Simulation summary

1. silanol-terminated SiO2 (α-cristobalite, (101) face) with 4.9 single ≡Si–OH sites per nm², surface O atom (bonded to H, and to O of the adsorbate; accepting an H bond from O, donating an H bond to O; 0.1 Å above the adsorbate-free surface's top heavy atom) beside reacted atomic O (turned into HO2 (with OH from the slab, on Si)), surface concentration Γ = 0.61 nm⁻²: r2SCAN ΔSCF on r2SCAN+rVV10 geometries (remark: its lab check passed, but had no case like this; other products may be lower; less sure, as electrons probably drifted into a level that the hole pulls down) O 1s core-level binding energy (CLBE, from the surface's pre-adsorption vacuum level, aligned to one measured peak) 539.68 eV, O 1s CLS relative to the substrate component 1.71 eV, final-state contribution to the O 1s core-level shift relative to the substrate peak 0.08 eV
2. amorphous HfO2 with 6.7 OH per nm², surface O atom (bonded to H and 3 Hf; 3.2 Å below the adsorbate-free surface's top heavy atom) beside reacted HI (split into I (on Hf) and H (on O)), coverage 0.84 per nm²: PBEsol ΔSCF on r2SCAN+rVV10 geometries (remark: its lab check passed, but had no case like this; one small patch, and a learned potential made the glass; other products may be lower) O 1s core-level binding energy (CLBE, from the surface's pre-adsorption vacuum level, aligned to one measured peak) 536.64 eV, O 1s CLS relative to the substrate component 2.12 eV
3. amorphous Al2O3 with 7.2 OH groups/nm², surface O atom (bonded to 2 H; accepting 2 H bonds from O, donating an H bond to O; 0.5 Å above the adsorbate-free surface's top heavy atom) beside reacted MeCHO (bonded to the surface, from which H2O came loose), surface concentration Γ = 0.90 nm⁻²: r2SCAN ΔSCF on r2SCAN+rVV10 geometries (remark: one small patch, and a learned potential made the glass; the surface is metastable, as it has a lower form; other products may be lower) O 1s core-level binding energy (CLBE, from the surface's pre-adsorption vacuum level, aligned to one measured peak) 538.30 eV, O 1s CLS relative to the substrate component 2.27 eV, O 1s CLS in the initial-state approximation, relative to the substrate peak 0.89 eV, final-state contribution to the O 1s core-level shift relative to the substrate peak 1.38 eV